Simulation summary

compound & symmetry & case & functional & remark & result \\
\hline
orthorhombic BaSrZr₂O₆ & Imm2 & - & mBJ & doubtful & harmonic mean of the directional hole effective masses 2.748 m0 \\
tetragonal Ba₂ZrTiO₆ & P4/mmm & +3% uniaxial deformation along [110] & revTPSS & - & harmonic mean of the directional hole effective masses 1.279 m0; strain energy 9.123 meV per atom; uniaxial stress (tension positive) 7.290 GPa \\
cubic CsSrI₃ & Pm3̄m & - & TPSS & doubtful & harmonic mean of the directional hole effective masses 1.341 m0 \\
cubic Sc₂Sn₂O₇ & Fd3̄m & - & r2SCAN meta-GGA & - & harmonic mean of the directional hole effective masses 1.013 m0 \\
3C-GeC & - & -2.25% biaxial strain in (110), no Poisson relaxation & WC & - & harmonic mean of the directional hole effective masses 0.351 m0; strain energy 18.00 meV per atom; ⟨σ∥⟩ (tension positive) -11.37 GPa \\
monoclinic Cu₂PbO₂ & C2/c & -2.25% biaxial strain in (010), no Poisson relaxation & GGA-PBE & doubtful & harmonic mean of the directional hole effective masses 1.338 m0 \\
MoSeTe & - & sheet, +0.75% uniaxial strain in its plane, at right angles to a shortest lattice vector & revPBE & - & harmonic mean of the directional hole effective masses 0.796 m0; strain energy 0.431 meV per atom; σ2D (uniaxial, tensile positive) 0.638 N/m \\
Sn3Ge3N8 & P-6 & - & PBE+D3(BJ) & doubtful & harmonic mean of the directional hole effective masses 2.539 m0 \\
CaBrCl & P2/m & -1.2% biaxial strain in the (001) plane & GGA-PBE & doubtful & harmonic mean of the directional hole effective masses 1.651 m0 \\
scheelite-type KO₄I & - & - & r2SCAN meta-GGA & doubtful & harmonic mean of the directional hole effective masses 6.957 m0 \\
BaSnTe2 & R-3m & - & DFT-LDA & doubtful & harmonic mean of the directional hole effective masses 0.332 m0 \\
orthorhombic SiO₂ & Ima2 & +1.5% biaxial strain parallel to (100) & r2SCAN meta-GGA & doubtful & harmonic mean of the directional hole effective masses 3.955 m0 \\
monoclinic Y₄AlGaN₆ & Cm & - & LAK & doubtful & harmonic mean of the directional hole effective masses 2.697 m0 \\
K2TaNbO6 & P4/mmm & +3.6% shear strain between [100] and [001] & AM05 & doubtful & harmonic mean of the directional hole effective masses 1.499 m0 \\
maricite NaMnPO4 & Pnma & -1.5% biaxial strain in the (100) plane & r2SCAN meta-GGA & not the ground state; doubtful & harmonic mean of the directional hole effective masses 5.570 m0 \\
monoclinic SnSi₂O₆ & C2 & - & GGA-PBEsol & doubtful & harmonic mean of the directional hole effective masses 3.140 m0 \\